Crystal  Space group  Case  Method  Lowest optical phonon at the zone centre (negative if imaginary) [cm⁻¹]
tetragonal CaTl2Bi2  I4/mmm  -  PBEsol  16.66
rhombohedral carbonyl sulfide  R3m  3 GPa  r2SCAN+D3(BJ)  157.3
rhombohedral Li3WO3H3  R3  -  MACE-MPA-0 (machine-learned potential)  170.9
orthorhombic Ta4V2Ge5  Ibam  -  PET-OMat-S (machine-learned potential)  69.27
dhcp aluminum  P6_3/mmc  -  EAM (force field)  84.23
La4Au3Ag  Pmm2  -  PBEsol  17.14
SrMg2As2O8  P-3  -  MACE-MPA-0 (machine-learned potential)  62.38
orthorhombic ZnMnO2F2  Cmmm  -  rVV10  88.60